Computed values

CCHCHCHCCHO adsorbed on the Ir (211) facet by rev-vdW-DF2 -> shortest bond from adsorbate C to surface Ir 2.03 Å, shortest bond from adsorbate O to surface Ir 2.12 Å, longest C-C bond length within the adsorbate 1.51 Å, C-O bond length within the adsorbate 1.28 Å